Simulation summary

1. TiV7 (space group R-3m), Mo substituting for Ti, 1 in 4: DFT (PBEsol) density of states within about 0.4 eV of the Fermi energy 1.589 states/eV per atom
2. Zr5Pb3As (space group P63/mcm): DFT (PBEsol) density of states within about 0.4 eV of the Fermi energy 0.507 states/eV per atom
3. Fe13Ge3 (space group Pm-3m), chromium at the iron position (site 4 of 4), 7.69% Cr-doped: r2SCAN meta-GGA (remark: doubtful) density of states within about 0.4 eV of the Fermi energy 0.659 states/eV per atom, spin polarization near EF -32.04 %, cell spin magnetic moment 25.38 Bohr magnetons, maximum site-projected spin moment 2.747 Bohr magnetons
4. Hf3Ni4Si4 (space group Immm): DFT-LDA density of states within about 0.4 eV of the Fermi energy 0.381 states/eV per atom
5. NbIr (space group P4/mmm), sodium at the iridium position, 1/16 substitution: DFT (PBEsol) density of states within about 0.4 eV of the Fermi energy 0.766 states/eV per atom
6. Ti3C2Si (space group P63/mmc), germanium at the carbon position, 1/16 substitution: DFT-LDA density of states within about 0.4 eV of the Fermi energy 0.328 states/eV per atom
7. SrAuP (space group Pmmm), neutral Au-on-P antisite, 24-atom cell: DFT (PBEsol) density of states within about 0.4 eV of the Fermi energy 0.287 states/eV per atom
8. AgIn5 (space group P4/mmm): r2SCAN meta-GGA density of states within about 0.4 eV of the Fermi energy 0.417 states/eV per atom
9. A15 V3Sb (space group Pm-3n), As substituting for Sb, 1 in 8: HSE06 hybrid DFT density of states within about 0.4 eV of the Fermi energy 0.352 states/eV per atom
10. Ag5Al4 (space group I4/mmm): DFT (PBEsol) density of states within about 0.4 eV of the Fermi energy 0.338 states/eV per atom
11. Li8IrO6 (space group R-3), phosphorus at the oxygen position, 8.33% P-doped: r2SCAN meta-GGA density of states within about 0.4 eV of the Fermi energy 0.178 states/eV per atom, spin polarization near EF 56.69 %, cell spin magnetic moment 1 Bohr magnetons, maximum site-projected spin moment 0.455 Bohr magnetons
12. Nb2CuZn3 (space group P63/mmc), lithium at the zinc position, 1/18 substitution: N12 density of states within about 0.4 eV of the Fermi energy 0.917 states/eV per atom
13. TiAl3 (space group I4/mmm), La substituting for Ti (site 2 of 2), 12.5% La: HSE06 hybrid DFT density of states within about 0.4 eV of the Fermi energy 0.292 states/eV per atom
14. Hf4ZnN3 (space group P63/mmc): r2SCAN+D3(BJ)+SOC density of states within about 0.4 eV of the Fermi energy 0.319 states/eV per atom
15. Pt7In (space group Fm-3m): optPBE-vdW density of states within about 0.4 eV of the Fermi energy 1.091 states/eV per atom
16. La3Pd2NiSn3 (space group P31m), Sb substituting for Sn, 1 in 9: HSE06 hybrid DFT density of states within about 0.4 eV of the Fermi energy 0.337 states/eV per atom